Computed values

Calculations on gallium vacancy in the vicinity of the interface between a pseudomorphic Al0.25Ga0.75N layer and GaN(0001) (3.5 Å into the Al0.25Ga0.75N from interface 2, the N-face (000-1) of GaN against Al0.25Ga0.75N, site bonded to 4 N) with TASK (remark: one site in one model; a metastable level in HSE06; the defect moves or rebonds away from this site; includes a wider rearrangement of the stack; the same calculation in HSE06 missed its lab check) yield a transition level above valence band of GaN (+3/+2) of 0.43 eV.
Calculations on an O atom (bonded to C and Hf) of intact adsorbed Hf(OiPr)4 on clean (110) surface of molybdenum (surface concentration Γ = 0.65 nm⁻²) with r2SCAN on r2SCAN+rVV10 geometries yield a Bader charge of O (ground state) of -1.23 e.
Calculations on C substituting for S complexed with C substituting for S in 2H-WS2 (2H polytype, at the measured lattice, charge -1, D3h symmetry, local vibrational mode: the 5th highest of 5, mostly of atoms other than the defect's C and C, in a phonon gap) with DFT-r2SCAN (remark: its lab check passed, but had no case like this) yield an isotope shift of the harmonic wavenumber (¹³C in place of ¹²C at both of the defect's C) of -0.3 cm-1.
With rev-vdW-DF2, we obtain for an ordered monolayer of the amine C6H7N (R-NH2 → RNH2*, R = phenyl) on bare θ-TaN(0001), ending in Ta (3.36 molecules per nm², 1 per cell) (remark: this kind of calculation missed its lab check; such tilts were far too large; a ring has leant over, and binds through its carbons) a tilt of the tails from the surface normal of 105 degrees.
With r2SCAN-D4/SMD//B3LYP-D4, we obtain for hydrolytic cleavage of the silicon–oxygen bond of the SiO2 model compound SiF3-OSi(OH)3 by H2O in an aqueous medium (model with 4 extra explicit waters, reacting associatively in pure water) (remark: this method missed its lab check) a Gibbs energy of the fourth transition state relative to the separated reactants (Si-O breaks, 25 °C) of 30.2 kJ/mol and a Gibbs energy of the product complex relative to the separated reactants (25 °C) of 5.2 kJ/mol.
Calculations on polar Pca2₁ Hf0.5Zr0.5O2 with cation-site fractions of 3.12% Al and 3.12% P (stress-free, one Hf15Zr15AlPO64 SQS, monodomain, 1 = long axis, 3 = polarization direction with fluorite as the nonpolar reference) with DFT-r2SCAN (remark: not checked against measurements) yield a piezoelectric constant d33,f of a clamped film (along c) of -4.12 pm/V.
With DFT-HSE06, we obtain for the Al vacancy complexed with Si substituting for Al in w-AlN (μ_tot(q = 0) = 2 μB, μ_tot(q = -1) = 1 μB) (remark: such values missed their lab check) a relaxation energy (charge 0, from the geometry of charge -1) of 0.66 eV, a Huang Rhys factor (charge 0, from the geometry of charge -1) of 10, an effective phonon energy (charge 0, along the 0/-1 configuration coordinate) of 54 meV, a relaxation energy (charge -1, from the geometry of charge 0) of 0.68 eV, a Huang Rhys factor (charge -1, from the geometry of charge 0) of 10 and an effective phonon energy (charge -1, along the 0/-1 configuration coordinate) of 58 meV.
Calculations on an interstitial Ta atom in Al1 Ga3 P4 (No. 215) (alloy with an ordered atomic arrangement) with r2SCAN with HSE06 band edges (remark: a lower state may be missing; a further charge may be stable) yield a lowest stable charge of -1 e.